Computed values

a-SiO2 with chemisorbed Mo(NtBu)2(NMe2) (OH: 4.1 nm⁻², bound through O, formed from Mo(NtBu)2(NMe2)2 + O-H* with HNMe2 released), reaction Mo(NtBu)2(NMe2)* + H2 → MoH(NtBu)2* + HNMe2, 1.45 nm² cell
functional: ωB97M-V//r2SCAN+rVV10
remark: not checked against measurements; one patch of a glass that a learned potential made; the slab has a lower form
activation barrier (from the adsorbed state): 1.34 eV
transition-state energy (relative to the separated reactants): 1.26 eV
reaction energy (from the separated reactants to the adsorbed products): -0.44 eV
reaction energy (from the separated reactants to the separated products): 0.62 eV
desorption energy of the gaseous product: 1.06 eV

freestanding (111)-oriented film of cubic ZrO2 (P-43m, 4 cation layers thick), bare, held to its symmetry
functional: r2SCAN+rVV10
remark: the same calculation in HSE06 missed its lab check; keeps its phase only while its symmetry is held; the k-mesh can miss a band edge
ionisation energy (from the bulk band edge, face with the higher vacuum level): 7.64 eV
ionisation energy (from the bulk band edge, face with the lower vacuum level): 7.57 eV

amorphous In-Ga oxide (In:Ga = 1:5), Ga atom (with a share of the trapped electrons; neighbours O at 1.88, 1.92 and 2.02 Å; nearest metal Ga at 2.48 Å; 2.39 Å from the defect) at interstitial H (charge -1; as a hydroxyl; nearest metals Ga at 2.4 Å, Ga at 2.4 Å, In at 2.5 Å, In at 2.6 Å and Ga at 3.0 Å)
functional: DFT-r2SCAN
remark: a learned potential made the glass; metals trap two of the electrons, and in HSE06 such forms are almost never as stable as charge +1
gain of s electrons in the atom's sphere (relative to the same atom without the defect): 0.12

aqueous HF + H3O⁺ etch step on SiN_x (cage cluster Si4(NH)6, Si-N bond broken at corner Si(NH2)-NH, other corners H-passivated), 3 further explicit waters, etchant at 1 mol/L, its parts already together, direct path with no adduct
functional: r2SCAN-D4/SMD//B3LYP-D4
remark: this method missed its lab check
Gibbs energy of the reactant complex relative to the separated reactants (25 °C): -30.8 kJ/mol
Gibbs energy of the transition state relative to the separated reactants (Si-F forms, Si-N breaks and 2 H transfers, 25 °C): -19.5 kJ/mol
Gibbs energy of the product complex relative to the separated reactants (25 °C): -188.7 kJ/mol

As in place of one Rh atom 4.3 Å below the Rh(111) surface
functional: rev-vdW-DF2
remark: this method missed its lab check on pure metals
substitution energy (As taken from gaseous AsH3 minus 3/2 H2, Rh returned to solid Rh): -0.78 eV

gas-phase reaction Ir(cod)Cp → Ir(cod) + Cp, cod: 1,5-cyclooctadiene
functional: rev-vdW-DF2//PBE0-D3(BJ)
remark: not checked against measurements
reaction enthalpy at 298 K: 442.2 kJ/mol

gas-phase reaction Pt(CH3)2(cod) → Pt(cyclo[CH2CH2CHCHCH2CHCHCH])(CH3) + CH4, cod: 1,5-cyclooctadiene
functional: ωB97M-V//PBE0-D3(BJ)
remark: not checked against measurements
reaction enthalpy at 298 K: 106.9 kJ/mol

gaseous ZnHMe, name: hydrido(methyl)zinc
functional: ωB97M-V//ωB97X-D3(BJ)
C 2p share of the orbital emptied by vertical ionization: 57 %
H 1s share of the orbital emptied by vertical ionization: 35 %
share of the orbital emptied by vertical ionization that lies outside the free atoms' occupied shells: 5 %
root-mean-square radius of the orbital emptied by vertical ionization: 1.8 Å

Pt(111) with subsurface interstitial F, 2.1 F atoms/nm², most stable site up to 2.15 Å deep
functional: rev-vdW-DF2
remark: metastable, as a structure with a displaced host atom lies lower
largest displacement of a host atom: 1.02 Å
strain energy of the host lattice: 2.20 eV

CCCO on Cu(111)
functional: r2SCAN+rVV10//rev-vdW-DF2
remark: the same calculation in rev-vdW-DF2 missed its lab check
formation energy (against CH4(g), H2O(g) and H2(g)): 6.95 eV

gaseous GaCl(NMe3), name: chloro(trimethylamine)gallium
functional: binary-encounter-Bethe (BEB) theory on Hartree-Fock orbitals with an ωB97M-V threshold
remark: not checked against measurements
peak total electron-impact ionization cross section: 16.8 Å²
electron energy at the peak of the ionization cross section: 73 eV

one indium atom incorporated on the molybdenum sublattice of tetragonal MoSi2 at 3.1 Å below the silicon-terminated (112) face
functional: BEEF-vdW on rescaled rev-vdW-DF2 geometries
remark: the same calculation in rev-vdW-DF2 missed its lab check on pure metals; metastable, as a structure with a displaced host atom lies lower
substitution energy (In taken from gaseous InH3 minus 3/2 H2, Mo returned to solid Mo): 2.13 eV
segregation energy (from the like site 5.0 Å deep, negative if this site is favored): -0.60 eV

diamond cubic Si (space group Fd-3m), Au on Si's site next to interstitial H, net spin 1 μB at charge +1 and 2 μB at charge 0
functional: DFT-HSE06
remark: the spin is unsure; such values missed their lab check
relaxation energy (charge +1, from the geometry of charge 0): 0.09 eV
Huang Rhys factor (charge +1, from the geometry of charge 0): 4.2
effective phonon energy (charge +1, along the +1/0 configuration coordinate): 21 meV
relaxation energy (charge 0, from the geometry of charge +1): 0.10 eV
Huang Rhys factor (charge 0, from the geometry of charge +1): 4.5
effective phonon energy (charge 0, along the +1/0 configuration coordinate): 21 meV

gaseous GaMe(NEt2), name: (diethylamido)(methyl)gallium
functional: ωB97M-V//ωB97X-D3(BJ)
change in the cation's energy on relaxing from the neutral's geometry: -1.46 eV
change in the anion's energy on relaxing from the neutral's geometry: -0.52 eV

B3 AlAs, P(As) center, neutral, 1e20 defects/cm³
functional: r2SCAN + T-matrix and Boltzmann transport
remark: this method missed its lab check
mean phonon-defect scattering rate from the mass change alone (0.5 THz): 0.0053 ns⁻¹
mean phonon-defect scattering rate from the mass change alone (1 THz): 0.088 ns⁻¹
mean phonon-defect scattering rate from the mass change alone (1.5 THz): 0.48 ns⁻¹
mean phonon-defect scattering rate from the mass change alone (2 THz): 1.7 ns⁻¹
mean phonon-defect scattering rate from the mass change alone (3 THz): 14 ns⁻¹
mean phonon-defect scattering rate from the mass change alone (4 THz): 40 ns⁻¹

an isolated pair of neutral V and Pb atoms, lowest electronic state found, head-on collision, by centre-of-mass energy
functional: scalar-relativistic ωB97M-V
remark: not checked against measurements
distance of closest approach (at 300 eV): 0.894 Å
distance of closest approach (at 1000 eV): 0.654 Å
distance of closest approach (at 3000 eV): 0.4684 Å

amorphous 1:3:2 indium-gallium-zinc oxide, Zn atom (bonded to 4 O; 3.60 Å from the defect) at an O vacancy holding two H (charge 0; as two H on metals; the missing O was bonded to 2 Ga and 1 Zn; nearest metals Ga at 1.7 Å, Zn at 2.0 Å, Ga at 2.0 Å, Ga at 3.1 Å and In at 3.4 Å)
functional: HSE06 on r2SCAN geometries
remark: such values missed their lab check; a learned potential made the glass
quadrupole coupling C_Q of ⁶⁷Zn: 24.5 MHz

adsorbed layer of NO on Si-terminated NbSi2(10-12), 1.53 nm² cell
functional: rev-vdW-DF2
remark: the surface itself rearranges
work function (3.9 per nm²): 5.28 eV
mean Bader charge per adsorbate (3.9 per nm²): -1.98 e
work function (5.2 per nm²): 5.37 eV
mean Bader charge per adsorbate (5.2 per nm²): -1.97 e

wurtzite AlN alloyed with Cr at 16.7% of the cation sites, stress-free, one quasi-random Al40Cr8N48 cell, uniform polarization reversal through the layered hexagonal structure
functional: r2SCAN+rVV10
remark: an electronic state is unsure
volume per cation site (at the transition state): 20.07 Å³
c/a ratio (at the transition state): 1.313
calculated band gap (at the transition state): 0.5 eV

amorphous 3:2:1 indium-gallium-zinc oxide, H atom (neighbours Ga at 1.66 Å (which has 3 O), In at 2.40 Å (4 O); nearest O at 2.79 and 2.80 Å) at an O vacancy holding one H (charge 0; as H on metal; the missing O was bonded to 2 In, 1 Ga and 1 Zn; nearest metals Ga at 1.9 Å, In at 2.4 Å, Zn at 2.5 Å, In at 2.6 Å and In at 3.6 Å)
functional: LAK on r2SCAN geometries
remark: not checked against measurements; a learned potential made the glass; it may ionize in a larger cell; this form is never the stable one in HSE06
isotropic ¹H hyperfine coupling: 121 MHz
principal ¹H hyperfine value (smallest in size): 118 MHz
principal ¹H hyperfine value (middle in size): 119 MHz
principal ¹H hyperfine value (largest in size): 127 MHz

bare, unpassivated (110) RuAl, O atom (bonded to C, and to Ru of the surface; one of 2 alike) of intact adsorbed CO2, coverage 1.00 per nm²
functional: RPBE ΔSCF on r2SCAN+rVV10 geometries
remark: its lab check passed, but had no case like this
core-level O 1s binding energy (from the Fermi level, calibrated to one measured line): 530.75 eV

amorphous InGaZnO4 (cooled at 270 K/ps), O atom (bonded to 3 In and 1 Ga; 2.88 Å from the defect) at an O vacancy (charge +2; the missing O was bonded to 1 In, 1 Ga and 1 Zn; nearest metals In at 1.9 Å, Zn at 2.0 Å, Ga at 2.5 Å, Ga at 3.1 Å and Ga at 3.3 Å)
functional: DFT-r2SCAN
remark: such values missed their lab check; a learned potential made the glass
quadrupole coupling C_Q of ¹⁷O: 2.35 MHz
field-gradient asymmetry η: 0.75

gas-phase dissociative electron attachment e⁻ + InMe(SMe) → InMe⁻ + SMe
functional: PBE0-D3(BJ)//ωB97X-D3(BJ)
remark: not checked against measurements
thermochemical threshold energy at 0 K: 1.40 eV

an O vacancy near the interface of SiO2 on Si0.5Ge0.5(001) strained to Si, 0.7 Å into the amorphous SiO2 from interface 2, at a site bonded to 2 Si
functional: TASK
remark: one site in one model; one charge is only metastable; includes a wider rearrangement of the stack; the carrier is trapped on other atoms nearby; the same calculation in HSE06 missed its lab check
transition level above valence band of Si0.5Ge0.5 (0/-1): 2.41 eV